{"formula": "clean Ru(0001)", "case": "I atom (bonded to 3 Ru of the surface) of reacted TiI4 (split into I3Ti (on Ru) and I (on Ru)), coverage 0.99 per nm²", "xc": "PBEsol ΔSCF on r²SCAN+rVV10 geometries", "remark": "not checked against measurements; other products may be lower", "core-level I 3d5/2 binding-energy shift (relative to I bonded to Ti in gaseous titanium tetraiodide, after adding the adsorbate-free surface's work function) [eV]": -0.91}
{"formula": "pristine surface of amorphous InGaZnO4", "case": "C atom (in C2H5O; bonded to 3 H and C) of reacted Si(OEt)4 (split into C6H15O3Si (on O and Zn) and C2H5O (on Zn)), coverage 0.86 per nm²", "xc": "PBEsol ΔSCF on r²SCAN+rVV10 geometries", "remark": "its lab check passed, but had no case like this; one small patch, and a learned potential made the glass; other products may be lower", "C 1s core-electron binding energy (CEBE) from the adsorbate-free substrate's vacuum level on a scale anchored to one measured line [eV]": 290.11}
{"formula": "an O vacancy with added 2 F near the interface of HfO2 on Si(001)", "case": "0.3 Å into the amorphous HfO2 from interface 1, the upper (001) face of Si against HfO2", "xc": "HSE06", "remark": "one site in one model", "net spin magnetic moment in charge state 0 [Bohr magnetons]": 0.00}
{"formula": "amorphous indium zinc oxide with an atomic In:Zn ratio of 1:1", "case": "In atom (bonded to 6 O; 3.93 Å from the defect) at interstitial H (charge +1; as a hydroxyl; nearest metals Zn at 2.4 Å, Zn at 2.6 Å, In at 2.6 Å, In at 2.8 Å and In at 3.0 Å)", "xc": "HSE06 on r²SCAN geometries", "remark": "such values missed their lab check, which had only other elements; a learned potential made the glass", "indium-115 quadrupolar coupling C_Q [MHz]": -258}
{"formula": "hydroxylated m-HfO2(001) with 7.6 bridging OH/nm²", "case": "band of the O-H stretch of hydrogen-bonded OH bonded to two Hf (the lower in wavenumber of 2 such; one mode per cell) at the reacting site after the step O-H* + HfCl4 → O-HfCl3* + HCl, 1.1 nm² cell", "xc": "PBEsol", "remark": "such values missed their lab check in r2SCAN+rVV10; the product may have lower forms", "vibrational frequency in the harmonic approximation [1/cm]": 2604}
{"formula": "OH⁻ attack on a Ga(OH)2(H2O)-PH2 cluster representing GaP with Ga–P bond rupture in aqueous medium", "case": "6 further explicit waters, etchant at 1 mol/L, an alternative to the lowest path found, hydrolysis", "xc": "PBE0-D3(BJ)/SMD//B3LYP-D4", "remark": "this method missed its lab check; the metal has fewer neighbors than in many solids, so may react far more easily than its film; the metal may hold too few waters; ωB97M-V's barriers on metals are below measured ones", "maximum Gibbs energy rise from the reactants or any minimum to a later transition state at 25 °C [kJ/mol]": 98.0}
{"formula": "bare Cu(111)", "case": "reaction Hf(NMe2)4 → C8H23HfN4* + H* (by C-H scission; Hf(NMe2)4 = tetrakis(dimethylamido)hafnium) at a full inhibitor layer of pyrrole (bound by pyrrole → C4H4N* + ½ H2; 4.0 per nm²), 1.48 nm² cell", "xc": "optB88-vdW//r²SCAN+rVV10", "remark": "not checked against measurements; the inhibitors move aside, over an unknown barrier", "transition-state energy relative to the separated reactants [eV]": -0.20, "activation barrier from the adsorbed state [eV]": 0.86, "reaction energy to the adsorbed products, relative to the separated reactants [eV]": -0.57}
{"formula": "cyclo[CH(O)CHCHCHCH]_ads → Cp_ads + O_ads on the (111) facet of Rh", "xc": "optB88-vdW//rev-vdW-DF2", "remark": "the same calculation in rev-vdW-DF2 missed its lab check", "Ea from the adsorbed reactant [eV]": 0.56}